Calculated properties

- Ba2MgCdAu4Zn4 (space group C2/m): DFT (PBEsol) mean density of states in a window of roughly ±0.4 eV centred on EF 0.438 states/eV per atom
- BaCaIn₂AsP (space group C2/m), at the lattice parameters of BaCaAg₂AsP: DFT (PBEsol) mean density of states in a window of roughly ±0.4 eV centred on EF 0.346 states/eV per atom
- ordered In₂.₅Ga₀.₅S₄ (space group I4̄), uniaxial [110] strain of -2%: v2-sregTM (remark: doubtful: the cell's symmetry or starting geometry may have kept it from a lower structure) mean density of states in a window of roughly ±0.4 eV centred on EF 0.232 states/eV per atom
- Ta₂RhAl₃ (space group P6₃/mmc): rev-vdW-DF2 mean density of states in a window of roughly ±0.4 eV centred on EF 0.583 states/eV per atom
- La₂GaAl₂Sn (space group Amm2): HISS mean density of states in a window of roughly ±0.4 eV centred on EF 0.334 states/eV per atom
- Ca₃Sc₂O₇ (space group I4/mmm): HSE06 hybrid DFT mean density of states in a window of roughly ±0.4 eV centred on EF 0.573 states/eV per atom
- Sc3Se2S (space group Cmcm): r²SCAN-L mean density of states in a window of roughly ±0.4 eV centred on EF 0.672 states/eV per atom, mixing energy relative to ScS and ScSe in the P63/mmc structure 8.426 meV per atom
- Hf₃Ta₂NbC₆ (space group P3̄m1), at the lattice parameters of Ti₃Ta₂NbC₆: HSE12+SOC mean density of states in a window of roughly ±0.4 eV centred on EF 0.202 states/eV per atom
- PbGe₂ (space group C2/m): HSE06 hybrid DFT mean density of states in a window of roughly ±0.4 eV centred on EF 0.204 states/eV per atom
- Pt₄AgTiCu₄ (space group Pmmm): MS-PBEl mean density of states in a window of roughly ±0.4 eV centred on EF 0.526 states/eV per atom
- ZrTi₂SnS₈ (space group P2/m): DFT-LDA mean density of states in a window of roughly ±0.4 eV centred on EF 0.181 states/eV per atom
- Y₂Hf₃TiIr₄ (space group C222): DFT (PBEsol) mean density of states in a window of roughly ±0.4 eV centred on EF 0.806 states/eV per atom, GH 35.05 GPa, isotropic Young's modulus in the Voigt–Reuss–Hill (VRH) scheme 97.59 GPa, ω_max(Γ) of the simulation cell 275.1 cm⁻¹, mixing energy relative to YTi₂Ir₂ and YHf₂Ir₂ in the I4/mmm structure 12.03 meV per atom, ν_VRH 0.392
- ordered Ta₅Mo₀.₅W₀.₅ (space group P1̄): r2SCAN meta-GGA mean density of states in a window of roughly ±0.4 eV centred on EF 1.075 states/eV per atom, ω_max(Γ) of the simulation cell 211.5 cm⁻¹, mixing energy relative to Ta₅Mo and Ta₅W in the C2/m structure 0.205 meV per atom
- VMo₃ (space group Fm3̄m): r2SCAN meta-GGA mean density of states in a window of roughly ±0.4 eV centred on EF 0.524 states/eV per atom, GH 107.7 GPa, isotropic Young's modulus in the Voigt–Reuss–Hill (VRH) scheme 283.6 GPa, ω_max(Γ) of the simulation cell 281.5 cm⁻¹, ΔH_mix from the Im3̄m end members Mo and V -103.0 meV per atom, ν_VRH 0.316
- Ba₃MgGe₂ (space group Pn3̄m): DFT (PBEsol) mean density of states in a window of roughly ±0.4 eV centred on EF 0.684 states/eV per atom, ω_max(Γ) of the simulation cell 139.7 cm⁻¹
- AgSbAsF12 (space group P1): HSE06+D3(BJ) mean density of states in a window of roughly ±0.4 eV centred on EF 0.161 states/eV per atom, mixing energy relative to AgSb₂F₁₂ and AgAs₂F₁₂ in the P1̄ structure 1.026 meV per atom